DFT results

Within r2SCAN meta-GGA, Rh$_{2}$LaAsP (space group P4/nmm, tetragonal) is found to have a mean Bader charge (La) of 1.59 e, a mean Bader charge (Rh) of -0.41 e, a mean Bader charge (As) of -0.41 e and a mean Bader charge (P) of -0.37 e.